Calculated properties

Compound & Symmetry & Method & Modulus of rigidity [GPa] & Young modulus [GPa] \\
\hline
beta-Mn-type Mo3Al2C & - & r2SCAN meta-GGA & 91 & 240 \\
MgRuGe & Pnma & r²SCAN+rVV10 & 54 & 143 \\